Simulation summary

At the evGW0@r2SCAN level, Cu₂TlAlSeS₃ (P1) shows a theoretical band gap Eg of 0.56 eV. According to MS2, Si₆CSn₅ (C2) (remark: doubtful: it includes the strain energy of another functional's geometry) has a formation enthalpy of 0.32 eV atom⁻¹. At the SCAN level, TiTaAl₂ (Cmmm) shows a volume per atom of 16.1 Å^3/atom. According to r2SCAN+SOC, Na₂ThAs₂ (P-3m1) (+2.4% isotropic strain within the (11-20) plane) has a theoretical band gap Eg of 1.49 eV.